compound  symmetry  system  theory  direction-independent on-site spring constant k of gold [eV/Å²]
3C-silicon carbide  F4̄3m, no. 216  substitutional Au on the C site, net charge +3 e  r2SCAN  17.2